Simulation summary

Calculations on a neutral B interstitial in MgRh3B (Pm-3m) (35-atom cell) with mBEEF yield an average DOS within approximately ±0.4 eV of the Fermi level of 0.606 states/eV per atom.

With hybrid DFT (HSE06), we obtain for Ni at the vanadium position (12-fold site) in V3B2 (P4/mbm) (8.33% Ni) an average DOS within approximately ±0.4 eV of the Fermi level of 0.338 states/eV per atom.

With hybrid DFT (HSE06), we obtain for Ca at the Lu position in LuCuIn (P31m) (1 in 9) an average DOS within approximately ±0.4 eV of the Fermi level of 0.334 states/eV per atom.

With BEEF-vdW, we obtain for In at the Ge position in HfPdGe (P63mc) (1 in 12) an average DOS within approximately ±0.4 eV of the Fermi level of 0.286 states/eV per atom.